HSE06 gives LiDySe2 (R-3m) (remark: 4f levels left out) a calculated smallest valence-to-conduction band separation at the same k-point of 3.54 eV.

PBE gives CoFeCrB₄ (Imm2) a G of 173 GPa and a Young's modulus E of 435 GPa.